formula	symmetry	system	theory	remark	result
10-cation-layer free-standing (0001) slab of hexagonal wurtzite ZnO (P63mc)	-	2×2 cell, with 1 × (O²⁻ added on the positive face and O²⁻ taken off on the negative face) per 36 Å² cell	r2SCAN+rVV10	not checked against measurements; the relaxation didn't fully converge	mean M–(μ_3-O) bond distance on the face with negative bound charge 1.87 Å; mean atoms-in-molecules (AIM) charge per O atom bonded to 3 cations at the negative (P−) polar face -1.20 e
cubic Y2O3	Ia-3	Ca on Y's site next to interstitial H, charge -1, spin 1/2, on the Y site with 6 O at a mean 2.28 Å, about C1 symmetry, nucleus: Ca with 6 O at 2.36 to 2.38 Å, part of the defect, 4.15 Å from the atom with the most spin	DD-PBE0 on HSE06 geometries	this charge is never the stable one	calcium-43 NQCC -3.76 MHz; N↑ − N↓ in the atom's Voronoi cell 0.003 electrons
zinc-blende InP	F-43m	N on P's site next to P on In's site, charge 0, C3v symmetry, local vibrational mode: the 3rd highest of 7 found about its light atoms	RPBE at r2SCAN's lattice	further local modes may be missing	harmonic frequency calculated in the 64-atom host supercell with one k-point 362 cm^-1
β-Si3N4(10-10) with 4.5 × 10¹⁴ NH2/cm² and 4.5 × 10¹⁴ NH/cm²	-	etch step (*N)3SiF + HCl(g) → (*N)2SiClF + *NH (HCl breaking the Si-N back bond), 1.32 nm² cell	HSE06-D3(BJ)//r2SCAN+rVV10 with a ωB97M-V cluster correction	r2SCAN+rVV10 missed its lab check on barriers; a higher saddle may lie on the way	transition state energy ETS referenced to the free reactants 0.94 eV; reverse barrier 0.44 eV
N6Ta5	P63/mcm	bound H–vacancy pair, with the vacancy on the Ta site,, the lowest of the inequivalent Ta sites, H next to 1 N, including the vacancy's formation, H taken from H2 gas, removed Ta referred to the pure element	r2SCAN+rVV10 on rescaled r2SCAN geometries	not checked against measurements; the real crystal is probably full of vacancies, unlike this ideal one; a site further from the vacancy may bind it more	dissolution energy neglecting zero-point vibrations 0.48 eV; ZPE-corrected solution energy (ZPE from r2SCAN) 0.63 eV
N at the Σ5 (210)[001] symmetric tilt grain boundary in fcc Au	-	one solute atom per 0.76 nm²	RPBE	the same calculation in r2SCAN missed its lab check	E_seg,min (from a bulk Au interstitial site, negative if bound) -0.53 eV
α-Al2O3	R-3c	lanthanum at the aluminum position complexed with the hydrogen interstitial, charge 0, spin 1/2, about C1 symmetry, nucleus: O with 3 Al at 1.86 to 1.92 Å, 1 H at 2.01 Å and 1 La at 2.49 Å, 2.01 Å from the atom with the most spin	r2SCAN on HSE06 geometries	this charge is never the stable one; in a test radical the isotropic part was over 25% off the all-electron value	¹⁷O isotropic hyperfine coupling constant -54.9 MHz; axial component of the ¹⁷O hyperfine tensor, (A∥ − A_iso)/2 -14.0 MHz
O vacancy with added NH near the interface of amorphous Al2O3 on ZnO(11-20)	-	0.5 Å into the amorphous Al2O3 from interface 1	HSE	one site in one model; shallow levels aren't counted; its depth differs with its charge	preferred charge state in the p-type limit (Fermi level at the ZnO VBM) 2 e; stable charge state for the Fermi level at the ZnO conduction band minimum 0.00 e
Ta2N	P-3m1	free-standing 1.78 nm thick (10-10) film, 20 atomic layers, both faces Ta-terminated and cut 0.89 Å above the next Ta layer	PBEsol on rescaled r2SCAN geometries	this method missed its lab check on elements' work functions	WF 4.30 eV
zircon-type HfO4Si	-	lanthanum at the hafnium position complexed with the hydrogen interstitial, charge 0, C1 symmetry, atom: the defect's H, with 1 O as neighbours	r²SCAN	-	largest eigenvalue of the on-site force-constant matrix (all other atoms held fixed) 36.3 eV/Å²; second-largest eigenvalue of the single-atom Hessian (all other atoms frozen) 5.44 eV/Å²; self-force constant along the softest principal axis with the rest of the lattice frozen 1.96 eV/Å²; harmonic zero-point energy difference (H minus D) 89 meV
gas-phase WOCl4 + HN(CH3)2 ⟶ WO(N(CH3)2)Cl3 + HCl	-	-	CCSD(T)//ωB97X-D3(BJ)	the same calculation in ωB97M-V missed its lab check on activation energies; its basis overbinds saddles with such heavy atoms, so the barrier is probably too low	ΔH‡(298 K) relative to separated reactants on the singlet surface 14.8 kJ mol⁻¹
gaseous ScCl2(OtBu)⁺	-	doublet, cation of: (tert-butoxo)dichloroscandium	ωB97X-D3(BJ)	-	r(Sc-Cl) (center to ligand) 2.226 Å; d(Sc–O) 2.008 Å; angle between two Sc–Cl bonds 121 °; Cl-Sc-O bond angle (min.) 106 °; widest Cl–Sc–O angle 109 °
reactant complex of the gas-phase protolysis Sc(Me-amd)3 + H2O2 → Sc(Me-amd)2(OOH) + HMe-amd	-	singlet; HMe-amd: N,N'-dimethylacetamidine, Me-amd: N,N'-dimethylacetamidinate	PBE0-D3(BJ)//ωB97X-D3(BJ)	not checked against measurements	enthalpy at 298 K with respect to the infinitely separated reactants -55.4 kJ mol⁻¹
CoSi2	Fm-3m	antimony diffusion via vacancies, on Si's site, paired with a vacancy of Si	RPBE on r2SCAN geometries	not checked against measurements	Eb(solute–vacancy), with Eb > 0 for attraction 0.34 eV
silanol-terminated SiO2 (α-cristobalite, (101) face) with 4.9 single ≡Si–OH sites per nm²	-	C atom (in C4H10GaO3; bonded to 2 H, C and Ga) of the adsorbed product of the step O-GaEt2* + O3 → O-GaEt(OOOEt)* (earlier: GaEt3 binds at O-H and loses Et as C2H6), coverage 0.61 per nm²	PBEsol ΔSCF on r2SCAN+rVV10 geometries	not checked against measurements; the product may have lower forms	C 1s CLS relative to C bonded to 2 H, C and Ga in gas-phase TEGa 0.31 eV
Ru	P63/mmc	Al_Ru–S_Ru defect pair, 96-site supercell, 3.63 Å apart, on lattice sites 3.79 Å apart, sharing 2 host neighbours	RPBE on rescaled r2SCAN geometries	the same calculation in r2SCAN missed its lab check on indium's pairs in Cu and Ag; the interaction reaches far, so further shells and periodic images may matter	binding energy (positive for attraction) 0.020 eV
RuCl adsorbed on RuAl(110) exposing both Al and Ru atoms	-	-	rev-vdW-DF2	this method missed its lab check	formation energy referenced to solid Ru and gas-phase HCl and H2 -0.15 eV
diamond cubic Si	Fd-3m	nitrogen interstitial complexed with the oxygen interstitial, net spin 1 μB at charge 0 and 0 μB at charge -1	HISS	one charge is never the lowest (negative U); such values missed their lab check	relaxation energy in charge state 0, from the equilibrium geometry of charge state -1 0.28 eV; Huang–Rhys factor on the q = 0 potential energy surface, starting from the q = -1 structure 13; effective phonon energy ħΩ in charge state 0, along the 0/-1 configuration coordinate 22 meV; relaxation energy in charge state -1, from the equilibrium geometry of charge state 0 0.21 eV; Huang–Rhys factor on the q = -1 potential energy surface, starting from the q = 0 structure 10; effective phonon energy ħΩ in charge state -1, along the 0/-1 configuration coordinate 21 meV
amorphous In-Zn oxide (In:Zn = 1:5)	-	Zn atom (bonded to 4 O; 2.74 Å from the defect) at an O vacancy holding one H (charge +1; as H on metal; the missing O was bonded to 2 In and 2 Zn; nearest metals Zn at 1.9 Å, In at 2.2 Å, In at 2.4 Å, Zn at 2.7 Å and Zn at 3.6 Å)	r²SCAN	such values missed their lab check; a learned potential made the glass	C_Q(⁶⁷Zn) -25.0 MHz; EFG tensor asymmetry 0.42
scission of the Sn-O linkage in Sn(OH)3-OIn(OH)2(H2O), a cluster model for an oxide containing In, Ga, Zn or Sn such as IGZO or ITO, by H3PO4 in water	-	3 further explicit waters, etchant at 1 mol/L, a path on which the metal first binds the new group	ωB97M-V/SMD//B3LYP-D4	this method missed its lab check; the change with temperature is unreliable; the metal has fewer neighbors than in many solids, so may react far more easily than its film; the metal may hold too few waters; ωB97M-V's barriers on metals are below measured ones; forms with a further bridge, which can be much lower, were left out	Gibbs free energy barrier at 80 °C (largest rise from the reactants or any preceding minimum, including off-path minima) 64.1 kJ mol⁻¹; common logarithm of the transition-state theory (TST) rate per bond per second in 1 molar etchant at 80 °C 3.4; Gibbs free energy barrier at 160 °C (largest rise from the reactants or any preceding minimum, including off-path minima) 65.9 kJ mol⁻¹; common logarithm of the transition-state theory (TST) rate per bond per second in 1 molar etchant at 160 °C 5.0
SiO2/Si(001)	-	O atom (bonded to 2 Si at 1.63 Å with an angle of 144°; 3.1 Å from the defect's centre; 1.0 Å into the Si from the interface) at a Si dangling bond (backed by three Si, a model of the Pb1 centre) with B in place of the Si (charge -1; spin moment 1 μB; 1.0 Å into the Si from the interface) in a stack	PBEsol ΔSCF on HSE06 geometries	atoms' shifts narrowly missed their lab check; one small model of the interface; includes this model's interface dipole	O 1s ΔBE (initial-state part, ref. mean BE inside a-SiO2 without the defect) -0.78 eV; O 1s binding energy shift arising from final-state effects, relative to the average line inside the amorphous SiO2 in the absence of the defect -1.36 eV
reaction Cu(dmap)* → Cu(CH3N(CH2)CH2CH(CH3)O)* + H* on Al/Cu-terminated θ-CuAl2(101)	-	dmap: 1-dimethylamino-2-propoxide	harmonic transition-state theory on rev-vdW-DF2	this method missed its lab check on barriers	200 °C forward rate constant, log10(k/s⁻¹) -4.5; 300 °C forward rate constant, log10(k/s⁻¹) -1.3; 400 °C forward rate constant, log10(k/s⁻¹) 1.0
Mn atom inserted into amorphous Al2O3	-	mean over cells' lowest sites	PBEsol on r2SCAN geometries	not checked against measurements; a learned potential made the glass	triple donor level (+3/+2) above Ev 0.85 eV
reaction SiH3CH3* → CH3* + SiH3* on Si-terminated NiSi2(111) precovered with 5.2 CH3 per nm²	-	1.15 nm² cell	optB88-vdW//rev-vdW-DF2	the same calculation in rev-vdW-DF2 missed its lab check on clean surfaces' barriers	reaction barrier measured from the adsorbed reactant 1.91 eV; activation barrier for the back reaction starting from separately adsorbed products 2.25 eV; apparent activation barrier, referenced to the gas-phase reactant 1.53 eV